DFT results

crystal; space group; case; lab value; theory; remark; formation energy per atom [eV/atom]
In₃Ga₃Sb₅As; Cm; -; -; PET-MAD-S 1.6 (machine-learned potential); -; -0.2
ZrTe₅; Cmcm; -; -; r2SCAN+D3(BJ); -; -0.6
Fe₂CoNi; P4/mmm; -; -; DFT-PBE; -; 0.0
Bi₄Sb₂Te₉; C2/m; 2D slab, 1L; -; MACE-MPA-0+D3(BJ) (machine-learned potential); -; -0.1
NaLaZr₂O₆; Imm2; -; -; DFT (LDA); doubtful: it includes the strain energy of another functional's geometry; -3.5
PbCdSSe; R3m; -; -; DFT-PBE; -; -0.5
NaLiNb2O6; R3; -; -; DFT-PBEsol; -; -2.6
KSn₄P₃O₁₂; R3c; -; -; DFT-PBEsol; -; -1.9
Mg₄S₂TeSe; Pm; -; -; DFT-PBEsol; -; -1.2
Zr₃CN; R-3; -; -; DFT (LDA); doubtful: it includes the strain energy of another functional's geometry; -1.2
LiSc₂NbO₆; Pm; -; -; DFT-PBEsol; -; -3.0
MgCd₂ZnS₄; Cm; -; -; DFT-PBEsol; -; -0.8
Hf₂ZrSSe₅; Cm; 2D slab, 1L; -; DFT (LDA); doubtful: it includes the strain energy of another functional's geometry; -1.4
K4Na4SiGe3As8; C2; -; -; DFT-PBE; -; -0.3
Sc₃In₂N₅; I4/mmm; -; -; DFT (r2SCAN); doubtful: it includes the strain energy of another functional's geometry; -1.3
HfTa₃Se₃O₅; Pmm2; -; -; DFT (LDA); doubtful: it includes the strain energy of another functional's geometry; -2.3
SnBiSbTe₄; R3m; 2D slab, 1L; -; r2SCAN+rVV10; doubtful: it includes the strain energy of another functional's geometry; -0.2
In2Sb2Te3Se3; -; sheet; -; DFT-PBE; -; -0.3
HfTiSSe₃; Pm; -; -; DFT-PBE; doubtful: it includes the strain energy of another functional's geometry; -1.3
Sn₃MgO₄; P-1; -; -; DFT (r2SCAN); -; -1.6
Si₃Ge₃N₈; Pm; -; -; DFT (r2SCAN); doubtful: it includes the strain energy of another functional's geometry; -0.7
Mo2SSe2Te; P21/m; -; -; DFT (r2SCAN); doubtful: it includes the strain energy of another functional's geometry; -0.7
TlInZr2O6; Amm2; -; -; MACE-MPA-0 (machine-learned potential); -; -2.4
marcasite CrSb₂; -; -; -; DFT (r2SCAN); "not the ground state; doubtful: it includes the strain energy of another functional's geometry"; 0.0
TlSe-type InTe; -; -; formation enthalpy = -17.2 kcal/mol (298 K); PET-MAD-S 1.6 (machine-learned potential); -; -0.4
TaNbN; P3m1; -; -; DFT-PBEsol; -; -0.9
In₃TeSeS; Cm; 2D slab, 1L; -; PET-MAD-S 1.6+D3(BJ) (machine-learned potential); -; -0.6
rhombohedral Sb₂Se₃; R-3m; -; Sb2Se3 (Pnma): formation enthalpy = -127.7 kJ/mol, or -0.2647 eV/atom (298 K); PBE+D3(BJ); -; -0.3
In₃Se₂S; Cm; 2D slab, 1L; -; PBE+D3(BJ); -; -0.4
rocksalt ZnO; Fm-3m; -; ZnO (zincite, P63mc): formation enthalpy = -348.3 kJ/mol, or -1.805 eV/atom (298 K); DFT-PBE; doubtful: it includes the strain energy of another functional's geometry; -1.3
Hg₂Zn₄Se₅Te; P3m1; -; -; DFT-PBEsol; -; -0.4
Ag2CuSn; P21/m; -; -; optB86b-vdW; doubtful: it includes the strain energy of another functional's geometry; 0.0